Calculated properties

Pd on Nb's site in Nb (Im-3m) was studied in DFT-PBEsol (remark: this method makes the host too soft in shear; this method missed its lab check), where its slope of the defect formation energy versus biaxial strain in the (110) plane (tensile positive) equals 21 meV/% and its strain derivative of the defect formation energy under uniaxial tension along [100] equals 13 meV/%.